Simulation summary

Crystal & Space group & System & Theory & Remark & Result \\
\hline
V$_{4}$AlB$_{5}$ (vanadium aluminum boride) & Amm2, No. 38 & - & r2SCAN & - & volume 9.5 Å³/atom \\
Li2 Se1 Te1 Tl2 & P4mm, No. 99 & - & PBEsol & - & volume 25.1 Å³/atom \\
V2WO8 & P1 & P1 order with 75% unlike pairs & r²SCANh & doubtful: it includes the strain energy of another functional's geometry & energy relative to the Cm order with 20% unlike pairs 8.045 meV/atom \\
Cl1 F6 Na1 & R-3m, No. 166 & - & BEEF-vdW & - & volume 15.1 Å³/atom \\
NaTbO$_{2}$ (sodium terbium oxide) & R-3m, No. 166 & - & rMS-RPBEl & - & largest spin moment on one atom 5.810 μB \\
Zn$_{3}$Pt$_{2}$Ga$_{4}$ intermetallic & C2/m, No. 12 & - & PBEsol & - & density of states within about 0.2 eV of the Fermi level 0.271 states/eV per atom \\
Al2 Mg2 Se3 Te2 & P-3m1, No. 164 & - & PET-OMAD-S+D3(BJ) (machine-learned potential) & without LO-TO splitting & highest zone-center phonon 468 cm-1 \\
L12-ordered CoPt$_{3}$ & - & - & r2SCAN & - & elastic Debye temperature 315.2 K \\